First-principles data

- diamond cubic Si (Fd-3m), B on Si's site next to a vacancy of Si, in its lowest form at each charge: DD-r2SCAN lowest principal value of the elastic dipole (positive if it expands the crystal) (charge 0) -25.0 eV, middle principal value of the elastic dipole (positive if it expands the crystal) (charge 0) -9.8 eV, highest principal value of the elastic dipole (positive if it expands the crystal) (charge 0) -5.2 eV
- wurtzite GaN, K atom occupying a Ga lattice site, defect charge of -2: r2SCAN + T-matrix (remark: not checked against measurements; the defect's scattering is probably a little low; a weak resonance can come from the cell's size) resonant phonon-scattering frequency 2.7 THz
- near-interface Ga dangling bond with three As back-bonds at Al2O3/In0.5Ga0.5As(110), depth 0.8 Å in In0.5Ga0.5As, interface 2 = lower (110) In0.5Ga0.5As face meeting Al2O3: HSE (remark: one site in one model; one charge is only metastable; this method failed its lab check on Si and SiC) vertical level above valence band of In0.5Ga0.5As (charge 0 to +1) 0.61 eV, relaxation energy after the vertical transition (charge 0 to +1) 0.62 eV, mass-weighted displacement ΔQ between the charge states (+1/0) 5.5 amu^½ Å
- Cu (Fm-3m), cleavage through a sheet of Ca on Cu sites in the (111) plane, 4.52 Ca per nm² or 1 per 4 primitive cells of the plane, neutral cell, cut between atomic planes 2.06 Å apart: RPBE on rescaled r2SCAN geometries (remark: the same calculation in r2SCAN missed its lab check) change in the relaxed work of separation per Ca atom (its segregation energy from the crystal to the new surface, negative if it embrittles) -2.16 eV, relative change in the relaxed work of separation (from the pure crystal's) -66.6 %
- WC (P-6m2), free-standing 0.99 nm thick (0001) film, 7 atomic layers, both faces W-terminated: PBEsol + non-self-consistent spin-orbit coupling on rescaled r2SCAN geometries density of states at the Fermi level 0.251 states/(eV atom)
- melt-quenched amorphous InGaZnO4 (quench rate 3 K/ps), O atom (bonded to 2 In and 1 Ga; to 1 In, 1 Ga and 1 Zn without the defect; 3.72 Å from the defect) at an O vacancy (charge 0; the missing O was bonded to 2 In and 1 Zn; nearest metals In at 1.8 Å, In at 1.9 Å, Zn at 2.0 Å, Ga at 3.0 Å and Zn at 3.4 Å): r²SCAN (remark: such values missed their lab check; a learned potential made the glass) quadrupole coupling C_Q of ¹⁷O 5.16 MHz, field-gradient asymmetry η 0.41
- NiSi (#62), Si-rich by 0.2 at.%: RPBE + transition-state theory with r2SCAN vibrations (remark: the same calculation in r2SCAN missed its lab check on diffusion in compounds; a lower path may exist) Arrhenius activation energy at 300 °C of the net-transport (not tracer) diffusivity of whole formula units (along a) 2.39 eV, log10 of the net-transport (not tracer) diffusivity of whole formula units in cm²/s at 100 °C (along a) -34.7, log10 of the net-transport (not tracer) diffusivity of whole formula units in cm²/s at 300 °C (along a) -23.4, log10 of the net-transport (not tracer) diffusivity of whole formula units in cm²/s at 400 °C (along a) -20.3
- polar orthorhombic (Pca21) HfO2 with Al on 6.25% of the cation sites and compensating vacancies on 1.56% of the O sites, (001) film at +1% biaxial strain, one quasi-random Hf30Al2O63 cell, single domain, axis 1 the long one and 3 along the polarization as counted from fluorite: GGA-PBEsol (remark: not checked against measurements) piezoelectric constant e33 -1.50 C/m², piezoelectric constant e31 -2.15 C/m², piezoelectric constant e32 -1.49 C/m², piezoelectric constant e15 -0.43 C/m², piezoelectric constant e24 0.82 C/m²
- single gas-phase pair of neutral F and Cs atoms, spin-polarized (unrestricted), lowest state found: scalar-relativistic r2SCAN expectation value of S² (0.5 Å apart) 2.02, expectation value of S² (0.6 Å apart) 0.00, expectation value of S² (0.7 Å apart) 0.00, expectation value of S² (0.8 Å apart) 0.00, expectation value of S² (0.9 Å apart) 0.00, expectation value of S² (1 Å apart) 0.00
- interstitial H in amorphous In-Ga-Zn oxide (In:Ga:Zn = 4:2:3), 168-atom sample no. 5: HSE (remark: a learned potential made the glass; not checked against measurements; the RPA puts such levels lower in energy) transition level below conduction band (+1/-1, between each charge's most stable site, counting only the hydride at -1) -1.13 eV
- unsupported 8-cation-layer Hf0.5Zr0.5O2 (111) slab cleaved from the monoclinic P21/c phase, Hf/Zr alternating plane by plane, after adsorption of 4 H2O per side per 49 Å² cell: r2SCAN+rVV10 (remark: not checked against measurements; sensitive to the arrangement of H) magnitude of the difference between its faces' vacuum levels 0.13 eV, change in ionisation energy from the bare film (from the bulk band edge, mean of both faces) -0.94 eV
- removal of one fluorine atom from an isolated PtF5 molecule to leave PtF4: PBE0-D3(BJ)//ωB97X-D3(BJ) (remark: not checked against measurements) bond dissociation energy at 0 K 1.28 eV
- t-HfO2 (100) slab in vacuum (P42/nmc, 8 cation layers), ε∥ = -3% (biaxial), both faces clean, (hkl) in the 3.6 × 3.6 × 5.2 Å setting: r2SCAN+rVV10 (remark: not checked against measurements; the film left that phase as it relaxed, and what it became depends on the search) effective coordination number in cation layer 1 (counted from the surface, mean of both faces) 5.0, effective coordination number in cation layer 2 (counted from the surface, mean of both faces) 6.6, effective coordination number in cation layer 3 (counted from the surface, mean of both faces) 6.5, effective coordination number in cation layer 4 (counted from the surface, mean of both faces) 6.6
- the aqueous cleavage of the Si-O bond of Si(OSiH3)2(OH)-OSiH3 (a cluster model of SiO2) by H2SO4, 3 further explicit waters, etchant at 1 mol/L, its parts already together, associative path: r2SCAN-D4/SMD//B3LYP-D4 (remark: this method missed its lab check; in ωB97M-V/SMD it lies below a neighboring minimum, so is no barrier from that side) Gibbs energy of the second transition state relative to the separated reactants (Si-O breaks, 25 °C) 68.8 kJ/mol
- *CH3CH(CH3)NCH + *O → *CH3CH(CH3)NC + *OH on Ni(111): rev-vdW-DF2 C-H distance in the transition state (breaking bond) 1.39 Å, H-O distance in the transition state (forming bond) 1.25 Å, magnitude of the transition state's imaginary frequency (rigid slab) 1535 cm-1, net Bader charge on the adsorbate in the transition state -1.01 e, zero-point correction to the forward barrier -0.18 eV
- α-cristobalite SiO2(101) at a coverage of 4.9 NH2 nm⁻², band of the N-C stretch of CH2 bonded to C and N (mixed with the N-C stretch of CH3 bonded to N; skeletal bend at Hf bonded to five N; 2 modes per cell) at the reacting site after the step N-H* + Hf(NEtMe)4 → N-Hf(NEtMe)3* + HNEtMe, supercell cross-section 1.6 nm²: r2SCAN+rVV10 (remark: such values missed their lab check in r2SCAN+rVV10; one of several forms of this termination; the product may have lower forms) harmonic wavenumber (intensity-weighted mean) 1173 cm-1
- Pt5AgSi (P4/mmm): PBEsol + Boltzmann transport (remark: the same calculation in r2SCAN missed its lab check) electron mean free path at 295 K, as ρλ over the phonon-limited resistivity (along a) 6.92 nm, electron mean free path at 295 K, as ρλ over the phonon-limited resistivity (along c) 5.50 nm, current-weighted electron mean free path at 295 K (along a) 8.94 nm, current-weighted electron mean free path at 295 K (along c) 6.41 nm
- hydroxylated wurtzite ZnO(0001), with 5.6 bridging OH per nm², after adsorbing 5.5 HCl per nm², removal of one surface atom as ZnCl2(g), 1.08 nm² cell: rev-vdW-DF2//r2SCAN+rVV10 (remark: not checked against measurements; a rebuilt layer, which a real surface needn't reach; an upper bound; the polar slab has an unscreened field) removal energy (at the easiest site found, with any ligands taken from the surface) 3.41 eV
- the gas-phase reaction Ta(tBu)F4 → TaHF4 + Me2C=CH2: CCSD(T)//PBE0-D3(BJ) (remark: not checked against measurements) reaction enthalpy at 298 K 118.5 kJ/mol
- Mg and Ta co-doped wurtzite AlN (16.7% and 8.33% of cation sites, respectively), Al36Mg8Ta4N48 SQS (one configuration), (0001) film strained biaxially by -2%, homogeneous +P to -P or reverse switching through the layered hexagonal structure: LDA (remark: the same calculation in r2SCAN+rVV10 missed its lab check; real films switch at far lower fields) intrinsic coercive field from the path's steepest slope (forward) 38.2 MV/cm, intrinsic coercive field from the path's steepest slope (backward) 36.4 MV/cm
- gaseous MoCl(OEt), name: chloro(ethoxo)molybdenum: CCSD(T)//ωB97X-D3(BJ) (remark: not checked against measurements) vertical ionization energy 7.77 eV, adiabatic ionization energy 7.25 eV, vertical electron affinity 0.89 eV, adiabatic electron affinity 1.50 eV, anion vertical detachment energy 2.01 eV
- perovskite-type SrTiO3 in which lanthanum replaces 1 of the strontium atoms and aluminum replaces 1 of the titanium atoms in 4 formula units, lowest in energy of the configurations sampled, (001) film biaxially strained by -2%, P2 structure, pseudocubic setting a ≤ b: r2SCAN+rVV10 (remark: not checked against measurements; for one orientation of the dopants; omits the quantum motion that keeps real SrTiO3 non-polar; includes local shifts around the defects) mean polar displacement of Ti along a 0.000 Å, mean polar displacement of Ti along b 0.000 Å, mean polar displacement of Ti along c 0.010 Å, ionic polarization from formal charges 0.1 μC/cm²
- first-order saddle point along the gas-phase abstraction path from NbBr5 + CH3 to NbBr4 + CH3Br, doublet reaction channel: ωB97X-D3(BJ) magnitude of the imaginary frequency 328 cm-1, total Hirshfeld charge on the first reactant's atoms -0.05 e, net spin population on the first reactant's atoms 0.25
- Zr-doped rutile TiO2 (1 Zr replacing Ti in 8 formula units), film orientation: (110), biaxial strain: 0%, SG: C2/m, axes: ideal rutile cell, a ≤ b, T: 0 K, single domain, constant strain: GGA-PBEsol (remark: the same calculation in r2SCAN+rVV10 missed its lab check; for one orientation of the dopants; undoped rutile TiO2 comes out much too soft) lowest principal static permittivity 149, middle principal static permittivity 223, highest principal static permittivity 336